MS2 predicts that Cu1 Ga2 Li1 Se4 [I$\bar{4}$2m] (remark: doubtful: it includes the strain energy of another functional's geometry) has a formation enthalpy of -0.68 eV atom⁻¹.
PET-OMat-S (machine-learned potential) predicts that Au1 Mg1 Pd1 Zr1 [F$\bar{4}$3m] has a formation enthalpy of -0.66 eV atom⁻¹.
PET-OMAD-S (machine-learned potential) predicts that Bi1 Na3 Se4 [Cmmm] has a formation enthalpy of -0.60 eV atom⁻¹.
r2SCAN-L gives La1 P1 Sc1 [I4/mmm] (remark: doubtful: the cell isn't fully relaxed) a formation enthalpy of -1.12 eV atom⁻¹.
DFT-r2SCAN gives As1 Te3 Y4 [Cmmm] a formation enthalpy of -1.66 eV atom⁻¹.
DFT-PBEsol predicts that O4 Sr3 Zn1 [Cmmm] has a formation enthalpy of -2.33 eV atom⁻¹.
DFT-PBEsol gives Hg2 Mg1 Sn1 Te4 [I$\bar{4}$] a formation enthalpy of -0.23 eV atom⁻¹.
MACE-MPA-0 (machine-learned potential) gives Ag1 Cu2 Ti1 [P4mm] a formation enthalpy of 0.03 eV atom⁻¹.
DFT-r2SCAN gives SrAg2S2 [I41/amd] a formation enthalpy of -1.06 eV atom⁻¹.
DFT-r2SCAN predicts that MgBiSe2Br [C2/m] has a formation enthalpy of -1.05 eV atom⁻¹.
DFT-PBEsol gives PbFCl-type LaSeF [P4/nmm] a formation enthalpy of -3.03 eV atom⁻¹.
LAK predicts that CsIrSe2 [R3m] (remark: doubtful: it includes the strain energy of another functional's geometry) has a formation enthalpy of -0.71 eV atom⁻¹.